DFT results

alpha-quartz SiO2 [P3221], Ga on Si's site next to Ge on Si's site, charge -1
functional: DFT (r2SCAN)
QTAIM charge of a single Si atom 4.5 Å away from the defect centre: 3.25 e

bare Si(100), with buckled dimers (p(2×2)), Si atom (bonded to 3 H and N) of intact adsorbed SiH3(NEt2), coverage 0.85 per nm²
functional: r2SCAN on r2SCAN+rVV10 geometries
remark: at best metastable, as a reacted form is lower
ground-state partial charge on Si from Bader analysis: 2.60 e
final-state partial charge on Si from Bader analysis, including the charge of the core hole: 1.75 e
adsorbate Bader electron gain in the core-hole state (overstates charge transfer): 0.41